First-principles data

NiRh4Al3 in P4/mmm, (101) face, outermost layer half a plane of Rh, subsurface NiAl
functional: r²SCAN
work function: 4.54 eV

TaMnFeAl in F-43m, (110) surface, ending in TaMnFeAl over TaMnFeAl
functional: r²SCAN
work function: 4.56 eV

SmPdSn in Pnma, (101) face, outermost layer Sm, subsurface SmPdSn
functional: r²SCAN
work function: 3.19 eV

AgMnS2 in C2/m, (001) surface, ending in Ag over S
functional: r²SCAN
work function: 3.87 eV